formula & case & theory & remark & out-of-plane polar cation–anion displacement δz in cation plane 13 [Å] & out-of-plane polar cation–anion displacement δz in cation plane 14 [Å] & out-of-plane polar cation–anion displacement δz in cation plane 15 [Å] & out-of-plane polar cation–anion displacement δz in cation plane 16 [Å] & out-of-plane polar cation–anion displacement δz in cation plane 17 [Å] \\
\hline
metal-ferroelectric-metal stack of (001)-oriented P4mm PbTiO3 and Pt(001) electrodes at zero bias & 17 cation planes thick, ending in PbO, fcc Pt strained to fit the film, abrupt single-domain model, with La in place of all the outermost cations at its top interface, polarized toward the top interface, planes counted from the interface that the polarization points away from & r2SCAN+rVV10 & not checked against measurements & 0.26 & 0.21 & 0.26 & 0.16 & 0.46 \\